crystal, space group, functional, result, measured
AlAs (aluminum arsenide), -, BLYP, effective isotropic shear modulus μ 41.4 GPa; polycrystalline Young's modulus E 101 GPa; ν_iso 0.218; elastic tensor component C11 98.9 GPa; elastic tensor component C12 40.1 GPa; elastic tensor component C13 40.1 GPa, "shear modulus = 42.4 GPa, Young's modulus = 116 GPa, Poisson's ratio = 0.27, C11 = 120 GPa, C12 = 57.5 GPa (zincblende)"
HfGeO4, I41/a, PBE+D3, a-axis lattice constant 4.879 angstrom; lattice parameter c 10.561 angstrom, "a = 4.85, c = 10.5 Å (scheelite)"